α-cristobalite SiO2 cut along the (101) plane and hydroxylated to 4.9 Q³ Si–OH groups per nm², etch step (*O)3Ti(OH) + HF(g) + H2O(g) → (*O)3TiF + H2O(g) + H2O(g) (HF replacing OH, with H2O as the proton's relay; Ti in place of the reacting Si atom), 1.63 nm² cell by r2SCAN+rVV10 (remark: this method missed its lab check on barriers; a barrierless path may exist; a higher saddle may lie on the way; the saddle covers only a later part of the step) -> ΔE‡ relative to the initial state of the path 0.13 eV, E(TS) − E(separated reactants) -1.67 eV, overall energy barrier (largest increase from any state to a subsequent one, including desorption) 1.41 eV
gaseous Ta(OH), name: hydroxotantalum by PBE0-D3(BJ)//ωB97X-D3(BJ) (remark: the singlet is spin-contaminated, so the true gap is probably about twice this) -> singlet–triplet electronic energy gap (E_S − E_T) 0.29 eV
amorphous indium-gallium oxide (1:1 In:Ga), O atom (bonded to 3 Ga; 3.07 Å from the defect) at interstitial H (charge -1; as a hydroxyl; nearest metals Ga at 2.4 Å, Ga at 2.5 Å, Ga at 2.5 Å, Ga at 2.8 Å and In at 2.9 Å) by LAK on r2SCAN geometries (remark: such values missed their lab check; a learned potential made the glass; it may ionize in a larger cell; metals trap two of the electrons, and in HSE06 such forms are almost never as stable as charge +1; includes a lasting rearrangement of the glass) -> ¹⁷O quadrupolar coupling constant C_Q 4.22 MHz
pristine Mo(110), C atom (bonded to 3 H and Si; one of 3 alike) of intact adsorbed SiMe3(OEt), coverage 0.89 per nm² by r2SCAN ΔSCF on r2SCAN+rVV10 geometries (remark: not checked against measurements; the hole is probably overscreened in this small cell; a charge-transfer final state, so the main line may lie higher) -> core-level C 1s binding-energy shift (relative to C bonded to 3 H and Si in gaseous SiMe3(OEt), after adding the adsorbate-free surface's work function) 0.31 eV, final-state (screening) part of the C 1s shift (relative to C bonded to 3 H and Si in gaseous SiMe3(OEt), after adding the adsorbate-free surface's work function) -1.34 eV
free-standing 2H-MoS2 monolayer with an adsorbed Si atom by dielectric-dependent range-separated hybrid r2SCAN -> most positive stable charge state 2 e, minimum stable defect charge q_min 0.00 e
K adatom on a free-standing 1H-MoSe2 monolayer containing a single top-layer Se vacancy by rev-vdW-DF2 on r2SCAN+rVV10 geometries (remark: the same calculation in r2SCAN+rVV10 missed its lab check) -> depth of the deepest binding site below the free-atom energy (positive if bound) 2.37 eV, E_TS (through-sheet penetration, free atom = 0) 5.16 eV, relative energy of the deepest site (zero: adatom on pristine sheet) -1.10 eV, E_TS for penetration vs. adatom on the pristine sheet 6.43 eV
AlH2(N(CH3)3)* → AlH2* + N(CH3)3* on the Co(0001) surface by harmonic transition-state theory on r2SCAN+rVV10//rev-vdW-DF2 (remark: the same calculation in rev-vdW-DF2 missed its lab check on barriers; only an estimate, as no saddle converged; a reactant or product has no intact minimum; further bonds break past the saddle) -> lg(k_fwd/s⁻¹) at 200 °C -1.2, lg(k_fwd/s⁻¹) at 300 °C 1.3, lg(k_fwd/s⁻¹) at 400 °C 3.0
3C-SiC in F-43m, No. 216, Ti(i) defect, charge +4 by GGA-PBEsol (remark: from a small supercell, whose images affect the defect strongly) -> distance between Ti and its 4 nearest C neighbours 1.92 Å, k_stretch(Ti–C) for the 4 nearest C atoms 17.4 eV/Å², distance between Ti and its 6 nearest Si neighbours 2.41 Å, k_stretch(Ti–Si) for the 6 nearest Si atoms 11.0 eV/Å²
the gas-phase dissociative electron attachment e⁻ + Bi(SiH3)3 → Bi(SiH3)2 + SiH3⁻ by CCSD(T)//ωB97X-D3(BJ) (remark: not checked against measurements) -> E_th (thermochemical, 0 K) 0.83 eV
O dangling bond (backed by one Ge) near the interface of GeO2 on Ge(001), 5.0 Å into the amorphous GeO2 from interface 2 by HSE (remark: one site in one model) -> net spin moment, q = -1 0.00 μ_B, shortest bond distance from the O atom, to a neighbouring Ge, charge state -1 1.652 Å, net atomic charge on the O atom from IAO population analysis, charge state -1 -0.94 e
lone Rh ad-atom directly on RuAl(110), with no layer in between by r2SCAN+rVV10 (remark: this method missed its lab check on barriers; the program warned about an electronic state; the slab's magnetism may be an artefact) -> minimum activation energy for surface diffusion by hopping 0.558 eV
gas-phase EI fragmentation pathway CF3OH + e⁻ → CF3O + H⁺ + 2e⁻, parent molecule: trifluoromethanol by PBE0-D3(BJ)//ωB97X-D3(BJ) -> E_th (thermochemical, 0 K) 18.49 eV
ordered Hf0.5Zr0.5O2 in Pc, No. 7, La(Hf) defect, polar orthorhombic phase, Hf and Zr in alternate (001) planes, charge +2, spin 3/2, about C1 symmetry, nucleus: Hf with 7 O at 2.01 to 2.20 Å, 2.19 Å from the atom with the most spin by HSE (remark: a lower, rearranged state exists; the defect's images may have set the spin's place; the isotropic part lacks core polarization) -> A_iso(¹⁷⁷Hf) -10.6 MHz, ¹⁷⁷Hf dipolar HFC A_dip (A∥ = A_iso + 2A_dip) -0.25 MHz
clean (100)-oriented TiN surface, 1,2,4-triazole adsorbed, 1.16 nm² cell, gas at 10 Pa by transition-state theory on optB88-vdW//r2SCAN+rVV10 (remark: not checked against measurements) -> log10(equilibrium coverage) of the molecularly adsorbed species at 250 °C, as a fraction of sites and with reactions neglected -2.7
β-Si3N4(0001) with 6.0 NH2 and 6.0 NH per nm², surface N atom (bonded to 2 Si, and to Hf of the adsorbate; 1.4 Å below the adsorbate-free surface's top heavy atom) beside the adsorbed product of the step Hf-N-H* + Ti(NMe2)4 → Hf-N-Ti(NMe2)3* + HNMe2 (earlier: HfCl4 binds at N-H and loses Cl as HCl, then NH3 replaces the grafted group's Cl with NH2, releasing HCl (three times)), coverage 0.67 per nm² by PBEsol ΔSCF on r2SCAN+rVV10 geometries (remark: its lab check passed, but had no case like this; the product may have lower forms) -> nitrogen 1s ionisation energy referred to the adsorbate-free surface's vacuum level after calibration against a single measured line 399.70 eV, ΔBE(N 1s) vs. the substrate peak -0.85 eV
AlMeCl2 adsorbed on fluorinated α-Al2O3(0001), with 15.3 bridging F per nm², coverage 0.73 per nm², intact by r2SCAN+rVV10 -> deformation energy of the surface 0.03 eV, deformation energy of the adsorbate 0.02 eV, interaction term of the adsorption energy, with adsorbate and surface in their deformed geometries -0.47 eV, dispersion component of the adsorption energy from the nonlocal correlation functional -0.28 eV
disordered RuO2 layer on Ru(0001), with 3.8 OH per nm² (a model of ruthenium's native oxide) versus methylated amorphous SiO2 (a model of SiOCH), with 2.8 Si-CH3 and 1.4 OH per nm², initial uptake of tricarbonyl(trimethylenemethane)ruthenium after the inhibitor bis(dimethylamino)dimethylsilane (100 Pa; a layer with a one-molecule gap in each cell wherever it stays, which leaves SiOCH with none), precursor at 10 Pa by transition-state theory on optB88-vdW//r2SCAN+rVV10 (no better than guessing on published processes) (remark: r2SCAN+rVV10 missed its lab check on sticking probabilities; first steps on ideal surfaces, not a film's selectivity; one patch of a glass that a learned potential made; the limits are for a further step that takes 1 s or no time; the slab may have a lower form; this approach missed its lab check on selectivity; uptake on SiOCH may be too low; uptake on oxidised Ru is rough) -> lower-bound log₁₀ uptake-rate ratio, oxidised Ru/SiOCH, at 150 °C 2.1, lower-bound log₁₀ uptake-rate ratio, oxidised Ru/SiOCH, at 250 °C -0.9, lower-bound log₁₀ uptake-rate ratio, oxidised Ru/SiOCH, at 350 °C -3.0, upper estimate of the log10 relative uptake rate, surface-oxidized Ru versus SiOCH, at 150 °C 3.9, upper estimate of the log10 relative uptake rate, surface-oxidized Ru versus SiOCH, at 250 °C 4.6, upper estimate of the log10 relative uptake rate, surface-oxidized Ru versus SiOCH, at 350 °C 5.9
gaseous SrCl⁺, singlet, cation of: strontium monochloride by ωB97X-D3(BJ) -> stockholder (Hirshfeld) charge on Sr 1.35 e, stockholder (Hirshfeld) charge on Cl -0.35 e
diffusion of boron along the Σ3 (111)[1-10] symmetrical tilt grain boundary in body-centered cubic tungsten by GGA-PBEsol (remark: the same calculation in r2SCAN missed its lab check) -> barrier to interstitial diffusion of B along [1-10] 2.57 eV, barrier to interstitial diffusion of B along [11-2] 2.57 eV
fluorine in-diffusion at Rh(111), 1.8 F atoms/nm², from its most stable site on the surface to that 2.15 to 4.3 Å deep by RPBE + harmonic transition-state theory on rescaled rev-vdW-DF2 geometries and vibrations (remark: not checked against measurements; the saddle leads to a state with a displaced host atom) -> log10 of the rate coefficient in 1/s at 200 °C -58.0, log10 of the rate coefficient in 1/s at 300 °C -45.8, log10 of the rate coefficient in 1/s at 400 °C -37.3
cobalt tin antimonide (Co4SnSb12) in Im-3, No. 204, r2SCAN structure by LAK -> ρλ at constant λ 27.2 ×10⁻¹⁶ Ω m²
InGaZnO4 in P2/m, interstitial F, with its cations ordered, net spin 2 μB at charge +1 and 1 μB at charge 0, in a metastable form at charge 0 by HISS (remark: the same atoms are lower as another defect; from an extrapolated curve; such barriers missed their lab check, and real ones can be far lower) -> classical barrier to electron trapping by the defect in charge state +1, from configuration-coordinate curves 0.72 eV, activation barrier for capture of an electron at charge +1, Marcus model 0.50 eV, classical hole-capture energy barrier from the crossing of the configuration-coordinate curves, initial charge 0 0.05 eV, Marcus activation energy for hole capture by the defect in charge state 0 0.05 eV
hafnium silicide (Hf2Si) in I4/mcm, No. 140 by optB88-vdW//rev-vdW-DF2 (remark: not checked against measurements) -> Gibbs free energy of formation at 200 °C (harmonic approximation) -0.652 eV per atom, Gibbs free energy of formation at 300 °C (harmonic approximation) -0.648 eV per atom, Gibbs free energy of formation at 400 °C (harmonic approximation) -0.644 eV per atom
Mo(NtBu)2(NMe2)2 adsorbed on Si(100)-(2×1), with one OH and one H on each dimer, and every OH on the same side of the row, coverage 0.42 per nm², intact by HSE06-D3//r2SCAN+rVV10 (remark: not checked against measurements; at best metastable, as a reacted form is lower in r2SCAN+rVV10) -> E_ad (negative values indicate attraction to the surface) -1.07 eV